Simulation summary

Q: What does MACE-MPA-0 (machine-learned potential) give for δ-NW?
A: The shear modulus (Hill average) is 214.6 GPa, the Young's modulus (Hill average) is 563.4 GPa, the elastic constant C11 is 801.6 GPa, the elastic constant C12 is 428.8 GPa, the elastic constant C13 is 266.1 GPa and the elastic constant C33 is 980.0 GPa.
Measurements on NW (phase not stated) find a Young's modulus of 390 GPa (single crystal).

Task: estimate the HSE06 result for rhombohedral KNbO3 [R3m] (+1% biaxial strain in the (0001) plane).
Answer: computed smallest direct gap 5.019 eV